DFT results

formula  system  functional  remark  result
a-InGaZnO4 terminated by OH at an areal density of 6.9 nm⁻²  band of the symmetric C-H stretch of CH3 bonded to C (2 modes per cell) at the reacting site after the step O-AlMe(OiPr)* + H2O → O-Al(OH)(OiPr)* + CH4 (earlier: AlMe2(OiPr) monomer binds at O-H and loses Me as CH4), supercell cross-section 1.2 nm²  r2SCAN+rVV10  one small patch, and a learned potential made the glass; the product may have lower forms  average bond length for the stretching mode 1.094 Å; Cartesian interatomic force constant along the bond 29.6 eV/Å²
zircon-type HfSiO4  Co_Hf center, overall spin moment 5 μB when the defect charge is 0, 4 μB when it is -1  DD-r2SCAN  such values missed their lab check  relaxation energy in charge state 0, from the equilibrium geometry of charge state -1 1.10 eV; HR factor, q = 0, starting at the q = -1 geometry 29; accepting-mode phonon energy ħΩ for charge state 0, along the 0/-1 configuration coordinate 31 meV; relaxation energy in charge state -1, from the equilibrium geometry of charge state 0 1.45 eV; HR factor, q = -1, starting at the q = 0 geometry 36; accepting-mode phonon energy ħΩ for charge state -1, along the 0/-1 configuration coordinate 35 meV